| Crystal | System | Theory | Remark | Result |
|---|---|---|---|---|
| gas-phase reaction Ru(C6H6) + Si(OH)4 → RuH(OSi(OH)3)(C6H6) | second reactant: a molecular model of a silanol, in a model with no Si-H; surface modeled: silica | transition-state theory with Eckart tunneling on r2SCAN-D4//ωB97X-D3(BJ) (ωB97X-V for some structures) | not checked against measurements; another of the model's groups binds in the highest saddle, which may lie too low; needs a change of spin, so may be far slower; overstated, as the saddle lies below the reactants | log10(k∞/cm³ molecule⁻¹ s⁻¹) at 100 °C on the singlet surface -9.7; log10(k∞/cm³ molecule⁻¹ s⁻¹) at 200 °C on the singlet surface -10.7; log10(k∞/cm³ molecule⁻¹ s⁻¹) at 300 °C on the singlet surface -11.5; log10(k∞/cm³ molecule⁻¹ s⁻¹) at 400 °C on the singlet surface -12.1 |
| the gas-phase reaction WCl5 + Si(OH)(OSiH3)3 → W(OSi(OSiH3)3)Cl4 + HCl | second reactant: a molecular model of a lone silanol; surface modeled: silica | transition-state theory with Eckart tunneling on PBE0-D3(BJ)//ωB97X-D3(BJ) | not checked against measurements; overstated, as the saddle lies below the reactants; strong spin-orbit coupling is left out | log₁₀[k∞(100 °C)/(cm³ molec⁻¹ s⁻¹)] -14.7; log₁₀[k∞(200 °C)/(cm³ molec⁻¹ s⁻¹)] -15.1; log₁₀[k∞(300 °C)/(cm³ molec⁻¹ s⁻¹)] -15.4; log₁₀[k∞(400 °C)/(cm³ molec⁻¹ s⁻¹)] -15.5 |
| gas-phase protolysis Ru(C2H5)Cp(CO)2 + CH3OH → Ru(CH3O)Cp(CO)2 + C2H6 | - | transition-state theory with Eckart tunneling on ωB97M-V//ωB97X-D3(BJ) | this method missed its lab check on rates | log₁₀[k∞(100 °C)/(cm³ molec⁻¹ s⁻¹)] -44.2; log₁₀[k∞(200 °C)/(cm³ molec⁻¹ s⁻¹)] -38.0; log₁₀[k∞(300 °C)/(cm³ molec⁻¹ s⁻¹)] -33.9; log₁₀[k∞(400 °C)/(cm³ molec⁻¹ s⁻¹)] -31.0 |
| the gas-phase protolysis In(CH3)3 + N2H4 → In(NH2NH)(CH3)2 + CH4 | - | transition-state theory with Eckart tunneling on r2SCAN-D4//ωB97X-D3(BJ) | the same calculation in ωB97M-V missed its lab check on rates | log₁₀[k∞(100 °C)/(cm³ molec⁻¹ s⁻¹)] -20.5; log₁₀[k∞(200 °C)/(cm³ molec⁻¹ s⁻¹)] -19.3; log₁₀[k∞(300 °C)/(cm³ molec⁻¹ s⁻¹)] -18.4; log₁₀[k∞(400 °C)/(cm³ molec⁻¹ s⁻¹)] -17.7 |
| the gas-phase ligand exchange Rh(CH2CHCH2)(CO)2 + SiH3N(CH3)2 → Rh(N(CH3)2)(CO)2 + SiH3CH2CHCH2 | - | transition-state theory with Eckart tunneling on ωB97M-V//ωB97X-D3(BJ) | not checked against measurements | log₁₀[k∞(100 °C)/(cm³ molec⁻¹ s⁻¹)] -34.7; log₁₀[k∞(200 °C)/(cm³ molec⁻¹ s⁻¹)] -30.9; log₁₀[k∞(300 °C)/(cm³ molec⁻¹ s⁻¹)] -28.4; log₁₀[k∞(400 °C)/(cm³ molec⁻¹ s⁻¹)] -26.6 |
| gas-phase reaction RuO4 + HOSiH2OSiH2OH → RuO3(OSiH2OSiH2OH)(OH) | second reactant: a molecular model of a pair of neighbouring silanols; surface modeled: silica | transition-state theory with Eckart tunneling on r2SCAN-D4//ωB97X-D3(BJ) | not checked against measurements; a proton relay through the neighboring OH wasn't searched, and can be far lower | log₁₀[k∞(100 °C)/(cm³ molec⁻¹ s⁻¹)] -27.8; log₁₀[k∞(200 °C)/(cm³ molec⁻¹ s⁻¹)] -25.2; log₁₀[k∞(300 °C)/(cm³ molec⁻¹ s⁻¹)] -23.4; log₁₀[k∞(400 °C)/(cm³ molec⁻¹ s⁻¹)] -22.2 |
| gas-phase ligand exchange Pt(MeCp)(CH3)3 + AlI3 → Pt(MeCp)(CH3)2I + Al(CH3)I2 | - | transition-state theory with Eckart tunneling on r2SCAN-D4//ωB97X-D3(BJ) | not checked against measurements | log₁₀[k∞(100 °C)/(cm³ molec⁻¹ s⁻¹)] -24.5; log₁₀[k∞(200 °C)/(cm³ molec⁻¹ s⁻¹)] -22.9; log₁₀[k∞(300 °C)/(cm³ molec⁻¹ s⁻¹)] -21.8; log₁₀[k∞(400 °C)/(cm³ molec⁻¹ s⁻¹)] -21.0 |
| the gas-phase oxidative addition Pt(acac)2 + Si2H6 → Pt(SiH3)2(acac)2 | acac: acetylacetonate | transition-state theory with Eckart tunneling on r2SCAN-D4//ωB97X-D3(BJ) | the same calculation in ωB97M-V missed its lab check on rates; may be far slower at low pressure | log₁₀[k∞(100 °C)/(cm³ molec⁻¹ s⁻¹)] -27.3; log₁₀[k∞(200 °C)/(cm³ molec⁻¹ s⁻¹)] -24.5; log₁₀[k∞(300 °C)/(cm³ molec⁻¹ s⁻¹)] -22.7; log₁₀[k∞(400 °C)/(cm³ molec⁻¹ s⁻¹)] -21.4 |
| gas-phase reaction HfI4 + Si(OH)2(OSiH3)2 → Hf(OSi(OH)(OSiH3)2)I3 + HI | second reactant: a molecular model of a geminal silanol; surface modeled: silica | transition-state theory with Eckart tunneling on PBE0-D3(BJ)//ωB97X-D3(BJ) | not checked against measurements; another of the model's groups binds in the highest saddle, which may lie too low; overstated, as the saddle lies below the reactants | log₁₀[k∞(100 °C)/(cm³ molec⁻¹ s⁻¹)] -14.9; log₁₀[k∞(200 °C)/(cm³ molec⁻¹ s⁻¹)] -15.3; log₁₀[k∞(300 °C)/(cm³ molec⁻¹ s⁻¹)] -15.6; log₁₀[k∞(400 °C)/(cm³ molec⁻¹ s⁻¹)] -15.8 |
| gas-phase oxidative addition Ir(acac)(cod) + H2O → IrH(acac)(cod)(OH) | acac: acetylacetonate, cod: 1,5-cyclooctadiene | transition-state theory with Eckart tunneling on r2SCAN-D4//ωB97X-D3(BJ) | the same calculation in ωB97M-V missed its lab check on rates; may be far slower at low pressure | log₁₀[k∞(100 °C)/(cm³ molec⁻¹ s⁻¹)] -29.4; log₁₀[k∞(200 °C)/(cm³ molec⁻¹ s⁻¹)] -26.1; log₁₀[k∞(300 °C)/(cm³ molec⁻¹ s⁻¹)] -23.9; log₁₀[k∞(400 °C)/(cm³ molec⁻¹ s⁻¹)] -22.3 |
| gas-phase ligand exchange between WF6 and Al(N(CH3)2)3 to form W(N(CH3)2)F5 and Al(N(CH3)2)2F | - | transition-state theory with Eckart tunneling on PBE0-D3(BJ)//ωB97X-D3(BJ) | not checked against measurements; overstated, as the saddle lies below the reactants | log₁₀[k∞(100 °C)/(cm³ molec⁻¹ s⁻¹)] -14.6; log₁₀[k∞(200 °C)/(cm³ molec⁻¹ s⁻¹)] -14.6; log₁₀[k∞(300 °C)/(cm³ molec⁻¹ s⁻¹)] -14.7; log₁₀[k∞(400 °C)/(cm³ molec⁻¹ s⁻¹)] -14.6 |
| gas-phase reaction Si(CH3)3(NHSi(CH3)3) + Si(NH2)4 → Si(CH3)3(NH2) + Si(CH3)3(NHSi(NH2)3) | second reactant: a molecular model of an amino group; surface modeled: silicon nitride | transition-state theory with Eckart tunneling on PBE0-D3(BJ)//ωB97X-D3(BJ) | not checked against measurements; part of the path wasn't followed, so the barrier may be higher | log₁₀[k∞(100 °C)/(cm³ molec⁻¹ s⁻¹)] -34.3; log₁₀[k∞(200 °C)/(cm³ molec⁻¹ s⁻¹)] -30.7; log₁₀[k∞(300 °C)/(cm³ molec⁻¹ s⁻¹)] -28.4; log₁₀[k∞(400 °C)/(cm³ molec⁻¹ s⁻¹)] -26.7 |
| the gas-phase protolysis TiF4 + (CH3)3CNH2 → Ti((CH3)3CNH)F3 + HF | - | transition-state theory with Eckart tunneling on ωB97M-V//ωB97X-D3(BJ) | this method missed its lab check on rates | log₁₀[k∞(100 °C)/(cm³ molec⁻¹ s⁻¹)] -23.6; log₁₀[k∞(200 °C)/(cm³ molec⁻¹ s⁻¹)] -21.7; log₁₀[k∞(300 °C)/(cm³ molec⁻¹ s⁻¹)] -20.4; log₁₀[k∞(400 °C)/(cm³ molec⁻¹ s⁻¹)] -19.5 |
| bimolecular gas-phase exchange MoI4 + SiH2Cl2 → MoClI3 + SiH2ClI | - | transition-state theory with Eckart tunneling on r2SCAN-D4//ωB97X-D3(BJ) | not checked against measurements | log₁₀[k∞(100 °C)/(cm³ molec⁻¹ s⁻¹)] -27.4; log₁₀[k∞(200 °C)/(cm³ molec⁻¹ s⁻¹)] -24.7; log₁₀[k∞(300 °C)/(cm³ molec⁻¹ s⁻¹)] -22.9; log₁₀[k∞(400 °C)/(cm³ molec⁻¹ s⁻¹)] -21.6 |
| bimolecular gas-phase exchange SiF4 + BH3 → SiHF3 + BH2F | - | transition-state theory with Eckart tunneling on CCSD(T)//ωB97X-D3(BJ) | not checked against measurements | log₁₀[k∞(100 °C)/(cm³ molec⁻¹ s⁻¹)] -23.2; log₁₀[k∞(200 °C)/(cm³ molec⁻¹ s⁻¹)] -21.0; log₁₀[k∞(300 °C)/(cm³ molec⁻¹ s⁻¹)] -19.5; log₁₀[k∞(400 °C)/(cm³ molec⁻¹ s⁻¹)] -18.5 |
| formation of PtHCl3(CO) from PtCl2(CO) and HCl by gas-phase oxidative addition | - | transition-state theory with Eckart tunneling on r2SCAN-D4//ωB97X-D3(BJ) | the same calculation in ωB97M-V missed its lab check on rates; may be far slower at low pressure | log₁₀[k∞(100 °C)/(cm³ molec⁻¹ s⁻¹)] -12.9; log₁₀[k∞(200 °C)/(cm³ molec⁻¹ s⁻¹)] -12.9; log₁₀[k∞(300 °C)/(cm³ molec⁻¹ s⁻¹)] -12.9; log₁₀[k∞(400 °C)/(cm³ molec⁻¹ s⁻¹)] -12.9 |
| the gas-phase reaction Hf(CH3O)3Cp + cyclo[OSiH2OSiH2OSiH2] → Hf(OSiH2OSiH2OSiH2(cyclo[CHCHCHCHCH]))(CH3O)3 | second reactant: a molecular model of a siloxane ring of three Si; surface modeled: silica | transition-state theory with Eckart tunneling on PW6B95-D3(BJ)//ωB97X-D3(BJ) | not checked against measurements | log₁₀[k∞(100 °C)/(cm³ molec⁻¹ s⁻¹)] -34.0; log₁₀[k∞(200 °C)/(cm³ molec⁻¹ s⁻¹)] -30.2; log₁₀[k∞(300 °C)/(cm³ molec⁻¹ s⁻¹)] -27.7; log₁₀[k∞(400 °C)/(cm³ molec⁻¹ s⁻¹)] -25.9 |
| ligand-exchange channel leading from Si(CH3)3(N(CH3)2) + AlH3 to SiH(CH3)2(N(CH3)2) + AlH2(CH3) in the gas phase | - | transition-state theory with Eckart tunneling on PBE0-D3(BJ)//ωB97X-D3(BJ) | not checked against measurements | log₁₀[k∞(100 °C)/(cm³ molec⁻¹ s⁻¹)] -24.1; log₁₀[k∞(200 °C)/(cm³ molec⁻¹ s⁻¹)] -22.3; log₁₀[k∞(300 °C)/(cm³ molec⁻¹ s⁻¹)] -21.0; log₁₀[k∞(400 °C)/(cm³ molec⁻¹ s⁻¹)] -20.1 |
| the gas-phase oxidative addition Pt(CH3)2(cod) + H2 → PtH2(CH3)2(cod) | cod: 1,5-cyclooctadiene | transition-state theory with Eckart tunneling on r2SCAN-D4//ωB97X-D3(BJ) | the same calculation in ωB97M-V missed its lab check on rates; may be far slower at low pressure | log₁₀[k∞(100 °C)/(cm³ molec⁻¹ s⁻¹)] -26.4; log₁₀[k∞(200 °C)/(cm³ molec⁻¹ s⁻¹)] -23.5; log₁₀[k∞(300 °C)/(cm³ molec⁻¹ s⁻¹)] -21.5; log₁₀[k∞(400 °C)/(cm³ molec⁻¹ s⁻¹)] -20.1 |
| HfCl3 + SiH3Cl abstraction channel of the gas-phase HfCl4 + SiH3 reaction | - | transition-state theory with Eckart tunneling on CCSD(T)//ωB97X-D3(BJ) | not checked against measurements; strong spin-orbit coupling is left out; its basis overbinds saddles with such heavy atoms, so the barrier is probably too low | log₁₀[k∞(100 °C)/(cm³ molec⁻¹ s⁻¹)] -18.4; log₁₀[k∞(200 °C)/(cm³ molec⁻¹ s⁻¹)] -17.2; log₁₀[k∞(300 °C)/(cm³ molec⁻¹ s⁻¹)] -16.5; log₁₀[k∞(400 °C)/(cm³ molec⁻¹ s⁻¹)] -15.9 |
| bimolecular gas-phase exchange Co(CH2CHCH2)(CO)3 + AlCl3 → CoCl(CO)3 + Al(CH2CHCH2)Cl2 | - | transition-state theory with Eckart tunneling on ωB97M-V//ωB97X-D3(BJ) (ωB97X-V for some structures) | not checked against measurements; needs a change of spin, so may be far slower; overstated, as the saddle lies below the reactants | log10(k∞/cm³ molecule⁻¹ s⁻¹) at 100 °C on the singlet surface -14.1; log10(k∞/cm³ molecule⁻¹ s⁻¹) at 200 °C on the singlet surface -14.2; log10(k∞/cm³ molecule⁻¹ s⁻¹) at 300 °C on the singlet surface -14.3; log10(k∞/cm³ molecule⁻¹ s⁻¹) at 400 °C on the singlet surface -14.4 |
| abstraction reaction SiH3N(CH3)2 + H → SiH2N(CH3)2 + H2 in the gas phase | - | transition-state theory with Eckart tunneling on ωB97M-V//ωB97X-D3(BJ) | - | log₁₀[k∞(100 °C)/(cm³ molec⁻¹ s⁻¹)] -12.2; log₁₀[k∞(200 °C)/(cm³ molec⁻¹ s⁻¹)] -11.8; log₁₀[k∞(300 °C)/(cm³ molec⁻¹ s⁻¹)] -11.5; log₁₀[k∞(400 °C)/(cm³ molec⁻¹ s⁻¹)] -11.3 |
| gas-phase proton-transfer reaction SiHCl3 + (CH3)2NNH2 → SiHCl2NHN(CH3)2 + HCl | - | transition-state theory with Eckart tunneling on ωB97M-V//ωB97X-D3(BJ) | this method missed its lab check on rates | log₁₀[k∞(100 °C)/(cm³ molec⁻¹ s⁻¹)] -22.2; log₁₀[k∞(200 °C)/(cm³ molec⁻¹ s⁻¹)] -20.8; log₁₀[k∞(300 °C)/(cm³ molec⁻¹ s⁻¹)] -19.8; log₁₀[k∞(400 °C)/(cm³ molec⁻¹ s⁻¹)] -19.1 |
| the gas-phase protolysis HfCl4 + HI → HfCl3I + HCl | - | transition-state theory with Eckart tunneling on PBE0-D3(BJ)//ωB97X-D3(BJ) | the same calculation in ωB97M-V missed its lab check on rates | log₁₀[k∞(100 °C)/(cm³ molec⁻¹ s⁻¹)] -16.4; log₁₀[k∞(200 °C)/(cm³ molec⁻¹ s⁻¹)] -15.6; log₁₀[k∞(300 °C)/(cm³ molec⁻¹ s⁻¹)] -15.0; log₁₀[k∞(400 °C)/(cm³ molec⁻¹ s⁻¹)] -14.6 |
| the gas-phase ligand exchange Ir(acac)(CO)2 + BH3 → IrH(CO)2 + BH2OC(CH3)(CHC(CH3)(O)) | acac: acetylacetonate | transition-state theory with Eckart tunneling on PW6B95-D3(BJ)//ωB97X-D3(BJ) | not checked against measurements; overstated, as the saddle lies below the reactants | log₁₀[k∞(100 °C)/(cm³ molec⁻¹ s⁻¹)] -10.9; log₁₀[k∞(200 °C)/(cm³ molec⁻¹ s⁻¹)] -11.4; log₁₀[k∞(300 °C)/(cm³ molec⁻¹ s⁻¹)] -11.7; log₁₀[k∞(400 °C)/(cm³ molec⁻¹ s⁻¹)] -11.9 |
| bimolecular gas-phase exchange In(CH3)3 + BCl3 → In(CH3)2Cl + BCl2CH3 | - | transition-state theory with Eckart tunneling on r2SCAN-D4//ωB97X-D3(BJ) | not checked against measurements | log₁₀[k∞(100 °C)/(cm³ molec⁻¹ s⁻¹)] -17.5; log₁₀[k∞(200 °C)/(cm³ molec⁻¹ s⁻¹)] -17.0; log₁₀[k∞(300 °C)/(cm³ molec⁻¹ s⁻¹)] -16.6; log₁₀[k∞(400 °C)/(cm³ molec⁻¹ s⁻¹)] -16.3 |
| gas-phase addition reaction of WOCl4 with NH3 giving W(NH2)(OH)Cl4 | - | transition-state theory with Eckart tunneling on PBE0-D3(BJ)//ωB97X-D3(BJ) | not checked against measurements; may be far slower at low pressure | log₁₀[k∞(100 °C)/(cm³ molec⁻¹ s⁻¹)] -29.6; log₁₀[k∞(200 °C)/(cm³ molec⁻¹ s⁻¹)] -26.1; log₁₀[k∞(300 °C)/(cm³ molec⁻¹ s⁻¹)] -23.9; log₁₀[k∞(400 °C)/(cm³ molec⁻¹ s⁻¹)] -22.2 |
| formation of Pt(CH2CHCH2)2(SiH3)2 from Pt(CH2CHCH2)2 and Si2H6 by gas-phase oxidative addition | - | transition-state theory with Eckart tunneling on r2SCAN-D4//ωB97X-D3(BJ) | the same calculation in ωB97M-V missed its lab check on rates; may be far slower at low pressure | log₁₀[k∞(100 °C)/(cm³ molec⁻¹ s⁻¹)] -20.4; log₁₀[k∞(200 °C)/(cm³ molec⁻¹ s⁻¹)] -19.2; log₁₀[k∞(300 °C)/(cm³ molec⁻¹ s⁻¹)] -18.4; log₁₀[k∞(400 °C)/(cm³ molec⁻¹ s⁻¹)] -17.8 |
| the gas-phase addition VOCl3 + SiH4 → VH(SiH3O)Cl3 | - | transition-state theory with Eckart tunneling on r2SCAN-D4//ωB97X-D3(BJ) | not checked against measurements; may be far slower at low pressure | log₁₀[k∞(100 °C)/(cm³ molec⁻¹ s⁻¹)] -27.5; log₁₀[k∞(200 °C)/(cm³ molec⁻¹ s⁻¹)] -24.5; log₁₀[k∞(300 °C)/(cm³ molec⁻¹ s⁻¹)] -22.5; log₁₀[k∞(400 °C)/(cm³ molec⁻¹ s⁻¹)] -21.0 |
| gas-phase insertion pathway from TiI4 + SiF2 to Ti(SiF2I)I3 | - | transition-state theory with Eckart tunneling on PBE0-D3(BJ)//ωB97X-D3(BJ) | the same calculation in ωB97M-V missed its lab check on rates; overstated, as the saddle lies below the reactants; may be far slower at low pressure | log₁₀[k∞(100 °C)/(cm³ molec⁻¹ s⁻¹)] -12.1; log₁₀[k∞(200 °C)/(cm³ molec⁻¹ s⁻¹)] -12.5; log₁₀[k∞(300 °C)/(cm³ molec⁻¹ s⁻¹)] -12.7; log₁₀[k∞(400 °C)/(cm³ molec⁻¹ s⁻¹)] -12.8 |
| gas-phase silylation Co(acac)2 + SiH4 → Co(SiH3)(acac) + Hacac | Hacac: acetylacetone (enol), acac: acetylacetonate | transition-state theory with Eckart tunneling on r2SCAN-D4//ωB97X-D3(BJ) | not checked against measurements | log₁₀[k∞(100 °C)/(cm³ molec⁻¹ s⁻¹)] -30.8; log₁₀[k∞(200 °C)/(cm³ molec⁻¹ s⁻¹)] -26.8; log₁₀[k∞(300 °C)/(cm³ molec⁻¹ s⁻¹)] -24.2; log₁₀[k∞(400 °C)/(cm³ molec⁻¹ s⁻¹)] -22.4 |
| the gas-phase silylation Ir(EtCp)(cod) + SiH4 → Ir(SiH3)(cod) + EtCpH | EtCpH: 1-ethylcyclopentadiene, cod: 1,5-cyclooctadiene | transition-state theory with Eckart tunneling on PBE0-D3(BJ)//ωB97X-D3(BJ) | not checked against measurements | log₁₀[k∞(100 °C)/(cm³ molec⁻¹ s⁻¹)] -33.5; log₁₀[k∞(200 °C)/(cm³ molec⁻¹ s⁻¹)] -27.6; log₁₀[k∞(300 °C)/(cm³ molec⁻¹ s⁻¹)] -24.1; log₁₀[k∞(400 °C)/(cm³ molec⁻¹ s⁻¹)] -22.3 |